First-principles data

formula & space group & functional & remark & formation energy [eV/atom] \\
\hline
IrPSe & P2$_{1}$3 & GGA-PBEsol & - & -0.69 \\
Ga$_{5}$In$_{3}$Sb$_{8}$ & R3m & GGA-PBEsol & - & -0.08 \\
ZnCu$_{2}$I$_{4}$ & P$\bar{4}$2m & PET-OMat-S+D3(BJ) (machine-learned potential) & - & -0.53 \\
CdAu$_{2}$GeSe$_{2}$Te$_{2}$ & C2 & vdW-DF3-opt2 & doubtful: it includes the strain energy of another functional's geometry & -0.08 \\